Simulation summary

the reaction Si2H6* → SiH3SiH2* + H* on Si-terminated IrSi(011) (axes b < a < c) precovered with 5.1 F per nm², 1.57 nm² cell by optB88-vdW//rev-vdW-DF2 (remark: the same calculation in rev-vdW-DF2 missed its lab check on clean surfaces' barriers; a bond is so stretched that an adsorbate may be little more than its pieces) -> reverse barrier referenced to the products adsorbed separately 1.55 eV
clean anatase TiO2(101), S atom (bonded to H and C, and to Ti of the surface; donating an H bond to O) of intact adsorbed BuSH, adsorbed at a surface density of 0.86 × 10¹⁴ per cm² by r2SCAN ΔSCF on r2SCAN+rVV10 geometries (remark: not checked against measurements) -> core-level S 2p3/2 binding-energy shift (relative to S bonded to H and C in gaseous BuSH) -0.17 eV, initial-state part of the S 2p3/2 shift (relative to S bonded to H and C in gaseous BuSH) 1.44 eV, final-state (screening) part of the S 2p3/2 shift (relative to S bonded to H and C in gaseous BuSH) -1.61 eV
clean Ru(0001), band of the antisymmetric C-H stretch of CH3 bonded to Ru and Si (2 modes per cell) at the reacting site before the step SiMe3* → SiMe2* + Me* (earlier: SiMe3(NMe2) dissociates at its bond to NMe2), computational cell 1.0 nm² in area by PBEsol (remark: not checked against measurements) -> infrared band strength per cell for out-of-plane polarisation 0.0 km/mol
amorphous Ga-Zn oxide (Ga:Zn = 1:5), Ga atom (bonded to 4 O; 3.22 Å from the defect) at an O vacancy holding one H (charge +1; as H on metal; the missing O was bonded to 1 Ga and 3 Zn; nearest metals Ga at 1.8 Å, Zn at 2.0 Å, Zn at 2.5 Å, Zn at 2.7 Å and Ga at 3.2 Å) by r2SCAN (remark: such values missed their lab check; a learned potential made the glass) -> ⁷¹Ga quadrupolar coupling constant C_Q 25.8 MHz, EFG asymmetry parameter η 0.32